Computed values

MnNiRh2Ga2 (space group Immm), (110) surface
functional: DFT (r2SCAN)
surface energy: 1.84 J/m2

radium carbonate (RaCO$_3$) (space group Pnma), (201) face
functional: r²SCAN+rVV10
surface energy: 0.55 J/m2

Lu2NiAl (space group Fm-3m), (111) surface
functional: DFT (r2SCAN)
surface energy: 1.36 J/m2

Pt$_3$Co(0001) slab (space group R$\bar{3}$m)
functional: DFT (r2SCAN)
surface energy: 1.24 J/m2

Ge$_3$Te$_2$O$_{12}$(10$\bar{1}$0) slab (space group P$\bar{6}$)
functional: DFT (r2SCAN)
surface energy: 0.76 J/m2

Bi$_2$Ca$_4$O$_9$(10$\bar{1}$4) slab (space group P$\bar{3}$c1)
functional: DFT (r2SCAN)
surface energy: 1.03 J/m2

CaSc2Se4 (space group R-3m), (0001) surface
functional: r²SCAN+rVV10
surface energy: 0.14 J/m2

NaCu3Mn4O12 (space group Im-3), (100) surface
functional: DFT (r2SCAN)
surface energy: 1.29 J/m2

CoFe$_2$(10$\bar{1}$3) slab (space group P$\bar{3}$m1)
functional: DFT (r2SCAN)
surface energy: 2.82 J/m2

Ir$_2$In$_2$Sr$_3$Ba$_3$O$_{12}$(01$\bar{1}$2) slab (space group R32)
functional: DFT (r2SCAN)
remark: may be polar
surface energy: 1.26 J/m2

Sr3CaTa2O9 (space group P21/c), (211) surface
functional: DFT (r2SCAN)
surface energy: 1.20 J/m2

Ba3AuO4 (space group Pmma), (100) surface
functional: DFT (r2SCAN)
remark: may be polar
surface energy: 0.52 J/m2